HSE gives a hafnium monovacancy in m-HfO₂ (charge -3, spin 1/2, about C1 symmetry, nucleus: Hf with 7 O at 2.03 to 2.28 Å, 2.05 Å from the atom with the most spin) (remark: this charge is never the stable one; the isotropic part lacks core polarization) a ¹⁷⁷Hf principal hyperfine coupling constant (smallest in magnitude) of -18.2 MHz, a principal component of A(¹⁷⁷Hf) with the second-largest magnitude of -21.8 MHz and a ¹⁷⁷Hf A-tensor eigenvalue of largest magnitude of -22.7 MHz.